crystal & space group & theory & interband ε2 (3 eV) & interband ε2 (5 eV) \\
\hline
Rb3SnSb3 & Cm & r²SCAN+rVV10 & 14 & 5.5 \\